Crystal	Symmetry	Case	Method	Remark	Result
CrCu2Pd	Fm-3m	-	DFT-PBEsol	not the ground state	density 9.103 g/cm^3; average distance from each atom to its closest neighbor 2.567 Å; unit cell dimension a 5.928 Å; ⟨d_NN⟩ (Cu site, 8-fold coordination) 2.567 Å
Au5In2Sn2	P-3m1	at 2 GPa	BEEF-vdW	doubtful	near-Fermi-level density of states (DOS, window half-width ≈ 0.2 eV) 0.347 states/eV per atom
cubic intermetallic VW	Pm3̄m	-	DFT-PBEsol	-	volume per atom 14 Å³/atom
monoclinic As₄S₂TeSeCl₄	Cm	-	PET-OMat-S+D3(BJ) (machine-learned potential)	doubtful: it relaxed to a cell whose proportions differ from the given one's by over 8%	formation energy per atom -0.5 eV/atom
hexagonal Mg₃BN₃	-	-	OFR2	-	calculated band gap E_g 1.4 eV
KBaP	F-43m	-	QSGW	-	calculated band gap E_g 2.3 eV
hexagonal NaNbS₂ (sodium niobium sulfide)	P6̄m2	-	DFT-r2SCAN	-	K_0 83 GPa
Sr2NiO3I	P4/nmm	-	DFT-PBEsol	-	volume per atom 17 Å³/atom